DFT results

[DFT-r2SCAN] YP6 [Pm-3m, no. 221] (remark: doubtful): DOS near EF (about ±0.2 eV) = 0.702 states/eV per atom